With PBE0-D3(BJ)//ωB97X-D3(BJ), we obtain for an intermediate of the gas-phase ligand exchange WO2Cl2 + BBr3 → WO2BrCl + BBr2Cl (singlet, with both the old and the new bonds) (remark: not checked against measurements) a 298 K enthalpy referenced to the isolated reactants of 19.3 kJ/mol. Calculations on SrF2 in Fm-3m (fluorite-type structure, in shear on (001) along [100], other stresses relaxed) with PBEsol yield a true shear stress τ at γ = 1.4% of 0.44 GPa, a true shear stress τ at γ = 3.5% of 1.10 GPa, a true shear stress τ at γ = 7% of 2.21 GPa, a true shear stress τ at γ = 10.5% of 3.31 GPa, a true shear stress τ at γ = 14% of 4.39 GPa and a true shear stress τ at γ = 17.5% of 5.47 GPa. Calculations on an Al_{Y}-v_{O} pair in cubic Y₂O₃ (charge +1, spin 1/2, on the Y site with 6 O at a mean 2.28 Å, about C1 symmetry, nucleus: O with 4 Y at 2.20 to 2.36 Å, 6.09 Å from the atom with the most spin) with DD-PBE0 on HSE06 geometries yield a ¹⁷O isotropic hyperfine coupling constant of -10.1 MHz, a ¹⁷O dipolar hyperfine coupling T (A∥ = a_iso + 2T) of -1.41 MHz, a ¹⁷O CQ of -0.76 MHz and a site spin magnetisation (Voronoi-cell integration) of 0.010 electrons. With PBEsol ΔSCF on r2SCAN+rVV10 geometries, we obtain for a Hf atom (bonded to 3 N and 5 C) of intact adsorbed HfCp(NMe2)3 on bare GaAs(110) (coverage 0.74 per nm²) (remark: not checked against measurements; less sure for a transition metal in a compound) a Hf 4f7/2 core-level shift relative to Hf bonded to 3 N and 5 C in gas-phase HfCp(NMe2)3 of 0.59 eV. Calculations on the gas-phase ion-pair formation e⁻ + Zr(OMe)4(PH3) → Zr(OMe)3(PH3)⁺ + OCH3⁻ + e⁻ with r2SCAN-D4//ωB97X-D3(BJ) (remark: not checked against measurements) yield a 0 K thermochemical threshold energy of 7.76 eV. Calculations on the reaction [Ca(NO₃)(H₂O)₆]⁺(aq) ⇌ [Ca(NO₃)(OH)(H₂O)₅](aq) + H⁺(aq) (ligand, in any protonation state: nitrate) with r2SCAN-D4/SMD//B3LYP-D4 with no outer waters and a literature proton hydration energy (remark: the same calculation in ωB97M-V/SMD missed its lab check; the method's mean absolute error on like measurements is 4.0 log units) yield an acidity constant pK_a at 25 °C of 16.6. With r2SCAN on HSE06 geometries, we obtain for a Si_{Hf}-Oᵢ pair in HfO₂ in Pca2₁, no. 29 (charge +1, spin 1/2, about C1 symmetry, nucleus: Si with 6 O at 1.72 to 1.89 Å, part of the defect, 1.81 Å from the atom with the most spin) (remark: the electron may be partly the host's own; the isotropic part lacks core polarization) an isotropic HFCC of ²⁹Si of 17.2 MHz and an axial component b of the ²⁹Si hyperfine tensor (A∥ = a + 2b) of -0.63 MHz. Calculations on the antipolar Pbca phase of Hf₀.₅Zr₀.₅O₂ with Sc substituted on 12.5% of the cation sites and 3.12% of the O sites vacant for charge compensation (in-plane cell vectors of the polar phase's (111) plane scaled by 0% biaxial strain, own orientation of lowest energy, one special quasi-random Hf₁₄Zr₁₄Sc₄O₆₂ cell) with r2SCAN+rVV10 yield a cell volume per cation of 33.29 Å^3 and an average biaxial film stress σf (compressive negative) of 0.3 GPa. Calculations on a freestanding rutile-type TiO₂ (P42/mnm) nanosheet with (110) faces and a thickness of 6 cation layers (2×1 lateral cell (38 Å²), no adsorbates, 2 substitutional Dy at Ti sites and 1 V_O, dopants in the subsurface cation layer) with PBEsol on r2SCAN+rVV10 geometries (remark: the same calculation in r2SCAN+rVV10 missed its lab check) yield a ΔE_seg(Dy) relative to the middle of the film, < 0 if favorable of -0.222 eV per Dy. Calculations on a lone Mn atom adsorbed on Cu(100) with both in-plane lattice constants expanded by 1.5% with transition-state theory on RPBE with r2SCAN+rVV10's prefactor (remark: not checked against measurements; the prefactor is assumed, and may be tenfold off) yield an exchange frequency per pathway with a surface atom at 25 °C of 440 s⁻¹, an exchange frequency per pathway with a surface atom at 100 °C of 43000 s⁻¹, an exchange frequency per pathway with a surface atom at 250 °C of 7.9e+06 s⁻¹ and an exchange frequency per pathway with a surface atom at 400 °C of 1.4e+08 s⁻¹. Calculations on a Ga atom (with a share of the trapped electrons; neighbours O at 1.87, 1.92 and 1.92 Å; nearest metal In at 2.72 Å; 1.68 Å from the defect) at an O vacancy (charge 0; the missing O was bonded to 2 In and 1 Ga; nearest metals Ga at 1.7 Å, In at 1.9 Å, In at 2.4 Å, In at 3.0 Å and Ga at 3.1 Å) in amorphous In-Ga oxide (In:Ga = 2:1) with HSE06 on r2SCAN geometries (remark: such values missed their lab check; a learned potential made the glass; the sign means little, as η is near 1) yield a ⁷¹Ga C_Q of 17.0 MHz and a quadrupolar asymmetry parameter ηQ of 0.97. With rev-vdW-DF2, we obtain for solid C2H9B3Cl2N4 (SMILES CN(C)B1NB(Cl)NB(Cl)N1) (crystalline molecular solid, P-1 symmetry, primitive-cell Z = 4) (remark: this method missed its lab check on differences between like compounds; this functional's sublimation energies depend on the pseudopotentials) an electronic energy change on sublimation (no vibrational terms) of 99.7 kJ/mol, a latent heat of sublimation at 298 K of 94.2 kJ/mol, a negative of the intermolecular contribution to the lattice energy (−U_inter) of 101.5 kJ/mol and an energy change on relaxing an isolated molecule from its crystal geometry of -1.8 kJ/mol. Calculations on the reaction Si-N + CH3OH → Si-OCH3 + H-N of one molecule with one Si-N bond in a-SiBCN (8 at.% H, Si₂₈B₂₄N₅₄C₈H₁₀ supercell) (single typical site: bond length 1.79 Å, Si under attack with 4 N neighbors, departing N with 3 Si neighbors and angles to the bond of 114° and 132°) with transition-state theory on r2SCAN+rVV10 (remark: not checked against measurements; the glass is a bond-switching model; other bonds change too; this glass's gap and easiest reactions may be those of defects; the attacked bond doesn't fully break; no tunnelling or back reaction) yield a log₁₀ of the elementary-step rate constant in s⁻¹ once the molecule has reached the bond, at 400 °C of -14.2, a log10 of the reaction rate per bond in s⁻¹ at 400 °C, in equilibrium with the gas at 1 bar of -18.2, a log₁₀ of the elementary-step rate constant in s⁻¹ once the molecule has reached the bond, at 900 °C of -3.1 and a log10 of the reaction rate per bond in s⁻¹ at 900 °C, in equilibrium with the gas at 1 bar of -9.0. Calculations on an O atom (bonded to 1 In, 1 Ga and 1 Zn; 3.43 Å from the defect) at an O vacancy (charge 0; the missing O was bonded to 1 In and 2 Ga; nearest metals Ga at 1.5 Å, Ga at 1.7 Å, In at 2.7 Å, Ga at 3.3 Å and Zn at 3.6 Å) in amorphous In-Ga-Zn-O (In:Ga:Zn = 3:2:1) with HSE06 on r2SCAN geometries (remark: such values missed their lab check; a learned potential made the glass) yield a ¹⁷O QCC (C_Q) of 4.34 MHz. Calculations on an O atom (bonded to 3 Ga; 3.56 Å from the defect) at an O vacancy holding two H (charge +2; as one H on metal and a hydroxyl; the missing O was bonded to 3 Ga; nearest metals Ga at 1.8 Å, Ga at 1.8 Å, Ga at 2.5 Å, Ga at 3.3 Å and Ga at 3.4 Å) in Ga-Zn-O in the amorphous phase (Ga:Zn at. ratio 5:1) with LAK on r2SCAN geometries (remark: such values missed their lab check; a learned potential made the glass) yield a ¹⁷O QCC (C_Q) of 4.09 MHz. With HISS, we obtain for interstitial hydrogen near the Si₃N₄/Si(111) heterointerface (distance to interface 2 = 3.1 Å, in a-Si₃N₄, CN(Si) = 2 at q = +1, CN(Si) = 1 at q = -1) (remark: one site in one model; one charge is only metastable; includes a wider rearrangement of the stack; the H stays a proton, with its electrons on the stack's own atoms; not converged with the cell's size; the same calculation in HSE06 missed its lab check) a Fermi energy relative to the Si VBM at which charge states +1 and 0 are equally stable of 2.15 eV.